Simulation summary

Sn₃Pt₂Te₁₀ (space group P3̄m1) was studied in r2SCAN+D3(BJ), where its density of states within about 0.4 eV of the Fermi energy equals 0.354 states/eV per atom.